Computed values

Calculations on K2MnBr4 (I4/mmm) (on the lattice of Rb2MnBr4) with HSE06 hybrid DFT yield a c44 of 5.50 GPa, a maximum site-projected spin moment of 4.689 μ_B, a Poisson's ratio (Hill) of 0.264, a polycrystalline P-wave velocity of 2.692 km/s, an isotropic aggregate V_S of 1.526 km/s and a θ_D from the mean sound velocity of 153.7 K.

Calculations on KNaBeGeCl6 (R3, #146) with HSE06 hybrid DFT yield an E_f of -1.49 eV/atom.